1. MgZnSe₂ (magnesium zinc selenide) (space group No. 187), +1% uniaxial strain along [0001]: LDA (remark: doubtful: the gap is so narrow that the bands may be crossed or inverted) calculated direct band gap 0.048 eV
2. K₆ZnCdH₁₀ (potassium zinc cadmium hydride) (space group No. 121): r²SCAN calculated direct band gap 4.106 eV
3. TlNO2 (space group P3121), -2.4% biaxial strain in the (0001) plane: HSE06 average electron effective mass 1.01 mₑ
4. Hf₃SiO (space group No. 63): r²SCAN mean atomic volume 15.8 Å³ per atom
5. MgZn₄Se₂Te₃ (space group No. 160): PBEsol formation enthalpy -0.55 eV atom⁻¹
6. Ga₅Al₂As₃Sb₄ (space group No. 160): r²SCAN ρ 5.023 g cm⁻³, average nearest-neighbor distance 2.537 Å, unit-cell edge length a 4.209 Å, lattice constant c 72.05 Å, mean As-site bond distance (CN = 4) 2.522 Å
7. C4H9PO4S (space group Pc), +3% uniaxial strain along [001]: rVV10 mean atomic volume 10.9 Å³ per atom
8. MnP-type MoAs (space group Pnma), +2% biaxial strain in the (001) plane: r²SCAN electronic density of states near the Fermi level (within about 0.2 eV) 0.564 states/eV per atom, strain energy 9.123 meV atom⁻¹, direction-averaged in-plane stress σip (positive for tension) 4.263 GPa
9. Na₂SO₃ (space group No. 14): r²SCAN mean Na-site bond distance (CN = 4) 2.402 Å
10. TiSe₂ (titanium selenide) (space group No. 166), +1.6% biaxial strain in the (0001) plane: SOGGA (remark: doubtful: the average over energy may be far from the value at the Fermi level itself, and can even change the other way) electronic density of states near the Fermi level (within about 0.2 eV) 0.310 states/eV per atom
11. Ti₃Ni₃PtBi₄ intermetallic (space group No. 8): optB88-vdW (remark: doubtful: it includes the strain energy of another functional's geometry) formation enthalpy -0.25 eV atom⁻¹
12. MoW₃SSe₇ (space group No. 156): HSE06+D3(BJ) (remark: doubtful: it includes the strain energy of another functional's geometry) formation enthalpy -0.69 eV atom⁻¹
13. RbHgNO₃Cl₂ (space group No. 194): SevenNet-l3i5 (machine-learned potential) VRH shear modulus G 4.41 GPa, Young's modulus E in the Hill approximation 12.01 GPa, elastic stiffness coefficient c11 24.00 GPa, elastic stiffness coefficient c12 14.20 GPa, elastic stiffness coefficient c13 9.67 GPa, elastic stiffness coefficient c33 18.46 GPa
14. Nb₄Mo₃Ru intermetallic (space group No. 47), +2% biaxial strain in the (001) plane: r²SCAN mean atomic volume 16.8 Å³ per atom
15. LiFeSn₂O₆ (lithium iron tin oxide) (space group No. 146), spins parallel: SCAN+rVV10 magnetic moment per atom 0.50 Bohr magnetons per atom
16. CoNi₇Si₂Ge₂ (space group No. 6), +1% biaxial strain in the (010) plane: PBEsol calculated Eg 0.00 eV
17. Sr₄Cr₂C (strontium chromium carbide) (space group No. 141): SevenNet-l3i5 (machine-learned potential) (remark: not the ground state; without LO-TO splitting) highest-frequency Γ mode without LO–TO splitting 348 1/cm
18. Zr₂CoNiPb₂ intermetallic (space group No. 115): HSE06 mean atomic volume 19.9 Å³ per atom
19. Co3Pb (space group Cmcm): PBEsol formation enthalpy 0.40 eV atom⁻¹
20. MgSc₃Se (magnesium scandium selenide) (space group No. 63): r²SCAN calculated Eg 0.00 eV
21. Rb₂SrCdP₂ (rubidium strontium cadmium phosphide) (space group No. 115): HSE06 mean atomic volume 31.7 Å³ per atom
22. SrCaPt4Sb4 (space group P4mm): OFR2 mean atomic volume 22.7 Å³ per atom
23. La₃Y₂LuO₉ (lanthanum yttrium lutetium oxide) (space group No. 156), -0.75% biaxial strain in the (10-10) plane: r²SCAN (remark: doubtful: the result may have an error that comes from the set-up or the analysis) maximum first-shell Y–neighbour separation r_max 2.605 Å
24. CoIr₂In₃ intermetallic (space group No. 164): PET-OMat-S (machine-learned potential) softest optical mode frequency at q = 0 (negative if unstable) 82.70 1/cm